wurtzite gallium nitride, Ca–Li defect pair (Ca_Ga–Li_i), charge 0, atom: N with 1 Li at 1.85 Å, 3 Ga at 1.93 to 1.94 Å and 1 Ca at 2.23 Å, 1.9 Å from the defect by r2SCAN => Bader charge of N (ground state) -1.72 e, change in the Bader charge of N (from the perfect crystal) -0.11 e
2H-aluminum nitride, B–Sc defect pair (B_Al–Sc_Al), charge 0, atom: N with 1 B at 1.62 Å, 2 Al at 1.91 to 1.92 Å and 1 Sc at 2.08 Å, 1.6 Å from the defect by r2SCAN => Bader charge of N (ground state) -2.20 e, change in the Bader charge of N (from the perfect crystal) 0.20 e
low-cristobalite SiO2 (101) facet terminated by single silanols at 4.9/nm², N atom (in a molecule with no bond to the surface; bonded to 2 C and Si; accepting an H bond from O) of intact adsorbed SiH3(NEt2), surface concentration Γ = 0.61 nm⁻² by r2SCAN on r2SCAN+rVV10 geometries => Bader charge of N (ground state) -1.52 e, Bader charge of N (with the core hole, counting its charge) -1.33 e, adsorbate's gain of Bader electrons with the core hole (which overstates the charge transfer) 0.10